DFT results

KLiO₈I₂ (space group R3̄m), 2.5 GPa | PBEsol | change in volume: -9.084 %